First-principles data

Within DFT (r2SCAN), LaNiRhSi2 (space group P4/nmm) is found to have an energy of formation of -0.98 eV per atom.
Bi6UO12 (space group R-3) was studied in DFT (r2SCAN), where its energy of formation equals -1.74 eV per atom.
Within DFT (r2SCAN), Sc4BSe3 (space group Cmmm) is found to have an energy of formation of -1.56 eV per atom.
Within r2SCAN+rVV10, C14H12CdO7 (space group Ima2) is found to have an energy of formation of -0.48 eV per atom.
Within DFT (r2SCAN), CsPm3F10 (space group Fm-3m) is found to have an energy of formation of -4.26 eV per atom.
Within r2SCAN+rVV10, RbMgP (space group P4/nmm) is found to have an energy of formation of -0.80 eV per atom.
Within DFT (r2SCAN), CaPt2B (space group P6222) is found to have an energy of formation of -0.87 eV per atom.
LiNd3SiS7 (space group P63) was studied in DFT (r2SCAN), where its energy of formation equals -1.94 eV per atom.
Within DFT (r2SCAN), YPtZnGe2 (space group I-4m2) is found to have an energy of formation of -0.72 eV per atom.
Within DFT (r2SCAN), LaPd2Al3 (space group P6/mmm) is found to have an energy of formation of -0.88 eV per atom.
CaTaNbO6 (space group P-31c) was studied in DFT (r2SCAN), where its energy of formation equals -3.16 eV per atom.
Within DFT (r2SCAN), MgAu2 (space group I4/mmm) is found to have an energy of formation of -0.47 eV per atom.